Computed values

| crystal | symmetry | case | theory | mean lattice constant a (of the host's cell) [Å] |
|---|---|---|---|---|
| Mo | Im-3m | ordered alloy with Be on 1 of 16 Mo sites, neutral Mo15Be cell of symmetry Pm-3m | DFT-r2SCAN | 3.130 |